Computed values

- O-substituted Ge (Fd-3m, dopant site fraction 3.12%, dopant density 1.4×10²¹ cm⁻³), periodic array of neutral dopants, at the undoped r2SCAN lattice, site symmetry mm2, no spin-orbit coupling, conduction band edge taken at L: HSE06 on r2SCAN geometries (remark: not checked against measurements; the host is distorted throughout the cell; another form is close in energy, and other methods may prefer it; its carriers are neither clearly free nor bound) Ec(Γ) − E_CBM in the undoped host -0.047 eV, doping-induced shift of the Γ valley relative to the conduction band edge -0.048 eV, Ec(0.81 ΓX) − E_CBM in the undoped host 0.323 eV, shift in CB valley position relative to EC after doping, at 0.81 of the distance from the zone center to X -0.211 eV
- GaAlAs₂ (P-4m2) with a substitutional Be concentration of 6.8×10²⁰/cm³ (6.25% of Ga lattice sites), ordered alloy, periodic dopants in charge state q = 0, undoped lattice parameters from r2SCAN, w/o SOC: HSE06 on r2SCAN geometries (remark: not checked against measurements) Ec(Γ) − E_CBM in the undoped host 0.051 eV, doping-induced shift of the Γ valley relative to the conduction band edge 0.000 eV, energy of the conduction valley at 0.94 of the way from Γ to M relative to the band edge in the undoped host 0.254 eV, doping-induced change in the energy of the conduction valley at 0.94 of the way along Γ→M relative to the CBM -0.015 eV